Simulation summary

DFT-HSE06 predicts that CGeSi14 in P-42m, No. 111 has a calculated minimum vertical band gap of 0.868 eV.
revTPSS gives YScLa2O6 in P21/c (remark: doubtful: it includes the strain energy of another functional's geometry) a ΔHf of -3.53 eV atom⁻¹.